Q: What does DFT-PBE give for a (110) thin film of HfC (hafnium carbide) (roughly 14 Å in thickness, outermost Hf sites occupied by Nb) (remark: doubtful)?
A: The density of states N(E) averaged over approximately E_F ± 0.2 eV is 0.331 states/eV per atom.

Q: What does DFT-PBE give for substitutional nitrogen on the boron site (NB) in hexagonal hafnium diboride (+1.6% (0001) epitaxial strain, dopant fraction 1/16)?
A: The density of states N(E) averaged over approximately E_F ± 0.4 eV is 0.197 states/eV per atom.

Q: What does DFT-PBEsol give for In₆P₅As (010) (Cm) (18.8 Å thin film)?
A: The surface formation energy is 0.70 J m-2.

Q: What does rSCAN give for Ta₄Fe₄Bi₃Sb (P4̄3m)?
A: The reciprocal of the direction-averaged inverse hole effective mass is 0.925 m_e and the ΔE_mix vs. F4̄3m TaFeSb and F4̄3m TaFeBi is 4.127 meV per atom.

Q: What does DFT-PBE give for the (111) surface of Fe (iron) (Fm3̄m) (21.6 Å thin film) (remark: doubtful)?
A: The density of states N(E) averaged over approximately E_F ± 0.2 eV is 1.776 states/eV per atom.

Q: What does DFT (LDA) give for substitutional carbon on the phosphorus site (CP) in TiAgZn₃P₄ (P4̄3m) (on 1 of 16 sublattice sites) (remark: doubtful: the average over energy may be far from the value at the Fermi level itself, and can even change the other way)?
A: The density of states N(E) averaged over approximately E_F ± 0.4 eV is 0.409 states/eV per atom.

Task: estimate the DFT-PBEsol result for substitutional sodium on the calcium site (NaCa) in CaMgZn₄As₄ (P2/m) (on 1 of 4 sublattice sites).
Answer: substitution energy E_sub 1.72 eV

Task: estimate the HSEsol result for MgHf₂O₅ (001) (Cmcm) (10.5 Å thin film).
Answer: theoretical minimum vertical band gap 5.224 eV

Task: estimate the DFT-PBEsol result for substitutional cadmium on the aluminum site (CdAl) in RhCuAl₄ (I422) (on 1 of 16 sublattice sites) (remark: doubtful: it includes the strain energy of another functional's geometry).
Answer: substitution energy E_sub 0.84 eV

Task: estimate the DFT-PBE result for BaAg₂SnS₄ (001) (I222) (8.3 Å thin film).
Answer: average nearest-neighbor distance ⟨d_NN⟩ 2.535 Å, film thickness (nucleus to nucleus) 7.032 Å and shortest interatomic distance 2.386 Å

Task: estimate the WC result for the (11-20) surface of AgAl (P-6m2) (5.8 Å film).
Answer: workfunction 3.94 eV

Q: What does DFT-PBE give for the (100) surface of Cd2ZnSSe2 (I-4m2) (4.2 Å film)?
A: The ionization energy is 5.74 eV.

Task: estimate the PBE+D3(BJ) result for P substituting for S (next to 3 W) in NbWS4 (P-6m2) (1 in 16).
Answer: a 3.236 Å, c 11.88 Å, mean dopant–neighbour distance over the 3 closest atoms 2.429 Å and volume change per atom -0.438 %

Task: estimate the DFT-PBEsol result for Ba2ScTaO6 (P4/mmm).
Answer: a 4.081 Å and c 8.270 Å

Q: What does PET-MAD-S 1.6+D3(BJ) (machine-learned potential) give for ordered Al₀.₇₅Ga₀.₂₅N (P6₃mc)?
A: The volume per atom is 10.6 A^3/atom.

Task: estimate the DFT-PBEsol result for the (10-10) surface of hcp Al (P63/mmc) (4.9 Å film).
Answer: average nearest-neighbor distance ⟨d_NN⟩ 2.733 Å, film thickness (nucleus to nucleus) 2.463 Å and shortest interatomic distance 2.733 Å